First-principles data

At the GGA-PBE level, PtIr [P4/mmm] shows an electronic density of states near the Fermi level (within about 0.4 eV) of 1.373 states/eV per atom, an intraband plasma frequency ωp (isotropic average) of 8.326 eV, a ħω_p,ab of 8.130 eV, a c-axis Drude plasma frequency of 8.706 eV, a direction-averaged resistivity scaling figure of merit (ρ0λ) of 4.037 10⁻¹⁶ Ω m² and a resistivity–mean free path product in the basal plane of 4.269 10⁻¹⁶ Ω m².
At the rVV10 level, Cl_S (next to 1 Mo and 2 W) in Mo₂WTaS₈ [Pmm2] (substitution level 1/16) shows an electronic density of states near the Fermi level (within about 0.4 eV) of 0.347 states/eV per atom.
At the GGA-PBEsol level, neutral Va_N (site 3 of 4) in Ge₃N₄ [P31c] (28-site supercell) shows a mean outward NN displacement Δr around the defect of -0.095 angstrom and a greatest distance moved by any host atom of 0.213 angstrom.
At the r²SCAN level, neutral Va_Sn in SnCu₃ [P6₃/mmc] (24-site supercell) shows an electronic density of states near the Fermi level (within about 0.4 eV) of 0.263 states/eV per atom.